Simulation summary

According to PET-MAD-S 1.6 (machine-learned potential), a sheet of GaSbSe2Te (+1.5% biaxial strain in its plane) has a lowest optical phonon at the zone centre (negative if imaginary) of -29.05 cm⁻¹.
According to Stillinger-Weber (force field), ordered CdS0.8Te0.2 [No. 160] has a lowest optical phonon at the zone centre (negative if imaginary) of 43.06 cm⁻¹.
According to MACE-MPA-0 (machine-learned potential), ordered AlP0.25As0.75 [No. 38] ([001], [010] shear strain component = +5.4%) has a lowest optical phonon at the zone centre (negative if imaginary) of 80.49 cm⁻¹.
Measurements on SiO2 (quartz (amethyst), P3121) at ambient pressure find a size of the birefringence of 0.009 (single crystal). Measurements on SiO2 (quartz, P3121) at ambient pressure find a refractive index of 1.55 (average index). Measurements on SiO2 (α-quartz, P3121) at ambient pressure find an electronic permittivity of 2.4. According to r2SCAN, α-quartz SiO2 [P3221] (at 1.5 GPa) has a lowest optical phonon at the zone centre (negative if imaginary) of 137.3 cm⁻¹, a mean electronic relative permittivity of 2.423, a long-wavelength refractive index (mean over directions) of 1.557 and a birefringence (extraordinary less ordinary index) of 0.010.
At the MACE-MPA-0 (machine-learned potential) level, CV2 [No. 164] (under biaxial strain of +2.25% in the (0001) plane) shows a lowest optical phonon at the zone centre (negative if imaginary) of 188.6 cm⁻¹.
According to SevenNet-0 (machine-learned potential), Nb2TiN3 [No. 139] has a lowest optical phonon at the zone centre (negative if imaginary) of -64.30 cm⁻¹.
According to PBEsol, orthorhombic indium monosulfide ([100], [001] shear strain component = +1.5%) has a lowest optical phonon at the zone centre (negative if imaginary) of 38.84 cm⁻¹.
At the GFN1-xTB (tight binding) level, ordered Sn0.25Si0.75 [No. 115] shows a lowest optical phonon at the zone centre (negative if imaginary) of 73.18 cm⁻¹.
According to SevenNet-0 (machine-learned potential), Ba2SnPbO6 [No. 123] has a lowest optical phonon at the zone centre (negative if imaginary) of 71.91 cm⁻¹.
According to PBEsol, CsNa2CuSe2 [No. 99] has a lowest optical phonon at the zone centre (negative if imaginary) of -52.33 cm⁻¹.
According to PBE, PbGeSi4N8 [No. 6] has a lowest optical phonon at the zone centre (negative if imaginary) of 56.45 cm⁻¹, a mean electronic relative permittivity of 5.565 and a long-wavelength refractive index (mean over directions) of 2.359.
At the PBE+U level, half-Heusler VFeSb shows a lowest optical phonon at the zone centre (negative if imaginary) of 219.4 cm⁻¹.
According to PBE, LiRuGa2 [No. 225] has a lowest optical phonon at the zone centre (negative if imaginary) of 158.9 cm⁻¹.
According to MACE-MPA-0+D3(BJ) (machine-learned potential), ordered Sn0.25Si0.75O2 [No. 71] has a lowest optical phonon at the zone centre (negative if imaginary) of 131.8 cm⁻¹.
At the PBEsol level, ordered Cd0.5Zn0.5O [No. 156] shows a lowest optical phonon at the zone centre (negative if imaginary) of 62.60 cm⁻¹.
At the MACE-MPA-0 (machine-learned potential) level, TiCo2Ta [P4/mmm] (remark: not the ground state) shows a lowest optical phonon at the zone centre (negative if imaginary) of -70.87 cm⁻¹.
According to MACE-MPA-0 (machine-learned potential), Pb3SSeTe [P3m1] has a lowest optical phonon at the zone centre (negative if imaginary) of 30.06 cm⁻¹.
At the rSCAN level, an ultrathin sheet of carbon (C) (biaxial strain ε∥ = +2.4%) shows a lowest optical phonon at the zone centre (negative if imaginary) of 894.8 cm⁻¹.
According to MACE-MPA-0 (machine-learned potential), Pd4Ag5Sn3 [No. 156] has a lowest optical phonon at the zone centre (negative if imaginary) of 31.40 cm⁻¹.
According to PBEsol, TiSiN2O [Cc] (-1% uniaxial strain along [001]) has a lowest optical phonon at the zone centre (negative if imaginary) of 148.2 cm⁻¹.
At the PBEsol level, Fe2P-type barium chloride shows a lowest optical phonon at the zone centre (negative if imaginary) of 42.07 cm⁻¹.
According to PBE, a sheet of InTe has a lowest optical phonon at the zone centre (negative if imaginary) of 28.94 cm⁻¹.
According to PBEsol, 4H-Ge [P63/mmc] (+0.75% biaxial strain in the (10-10) plane) has a lowest optical phonon at the zone centre (negative if imaginary) of 47.18 cm⁻¹.
According to LDA, xenotime YPO4 [I41/amd] has a lowest optical phonon at the zone centre (negative if imaginary) of 98.84 cm⁻¹.
According to Stillinger-Weber (force field), ordered Cd0.8Zn0.2Te [No. 44] has a lowest optical phonon at the zone centre (negative if imaginary) of 44.26 cm⁻¹.
At the PET-OMat-S (machine-learned potential) level, dimolybdenum phosphide (Mo2P) [No. 141] shows a lowest optical phonon at the zone centre (negative if imaginary) of -108.7 cm⁻¹.
According to PET-OMat-S (machine-learned potential), PbHfO2S [P4/mmm] has a lowest optical phonon at the zone centre (negative if imaginary) of -150.3 cm⁻¹.
At the PBEsol level, niobium monocarbide (NbC) [No. 194] (with the lattice vectors of NbN) shows a lowest optical phonon at the zone centre (negative if imaginary) of 173.6 cm⁻¹.
Experimentally, unstrained MgF2 (rutile, P42/mnm) has an electronic permittivity of 1.9. Experimentally, unstrained MgF2 (tetragonal, P42/mnm) has a refractive index of 1.38 (anisotropic). At the PBE level, rutile magnesium fluoride [No. 136] (+1.6% [110] uniaxial strain, lateral dimensions fixed) shows a lowest optical phonon at the zone centre (negative if imaginary) of 96.26 cm⁻¹, a mean electronic relative permittivity of 1.968 and a long-wavelength refractive index (mean over directions) of 1.403.
According to rev-vdW-DF2, CdI2-type tin diselenide (under biaxial strain of +3% in the (0001) plane, other dimensions fixed) has a lowest optical phonon at the zone centre (negative if imaginary) of 116.4 cm⁻¹.
At the PET-OMat-S (machine-learned potential) level, SnGe2SiS5 [Cm] shows a lowest optical phonon at the zone centre (negative if imaginary) of -280.4 cm⁻¹.
At the PET-MAD-S 1.6 (machine-learned potential) level, TiRuIrAl [P4mm] (+1.5% uniaxial strain along [001]) shows a lowest optical phonon at the zone centre (negative if imaginary) of 125.9 cm⁻¹.